First-principles data

Crystal	Space group	Case	Functional	Remark	Result
W<sub>2</sub>V<sub>2</sub>S<sub>2</sub>Te<sub>5</sub>Se	Cm, No. 8	-	rev-vdW-DF2	-	calculated band gap 0.00 eV
Ag<sub>2</sub>HgSnS<sub>3</sub>Te	Cm, No. 8	-	LDA	doubtful: it includes the strain energy of another functional's geometry	formation energy -0.24 eV/atom
Mg<sub>2</sub>PbMnO<sub>6</sub>	R3, No. 146	Sb substituting for Mg (site 1 of 2), 1/8 substitution	MS-PBEl	doubtful: the moment doesn't fit the electron count, so bands are partly filled on this k-mesh	net spin moment of the cell 11.89 μB; largest spin moment on one atom 2.822 μB
Ta<sub>2</sub>Nb<sub>2</sub>RuCo<sub>7</sub>	C2/m, No. 12	Au substituting for Co (site 3 of 4), 1/21 substitution	PBEsol	-	density of states within about 0.4 eV of the Fermi level 1.430 states/eV per atom